| Formula | System | Theory | Remark | Relative energy of substitutional Mo, referenced to the most stable Mo state there [eV] | ΔE(Mo_Rh–V_Rh) vs. the lowest-energy Mo configuration there [eV] |
|---|---|---|---|---|---|
| Mo diffusion along the coincidence interface of Rh(111) with Si-terminated 3C-SiC(111) | matched at 4:3 surface cells, rotated by 30°, SiC strained by 0.7% and 0.7% | RPBE | the same calculation in r2SCAN missed its lab check; an idealized interface | 0.00 | 1.24 |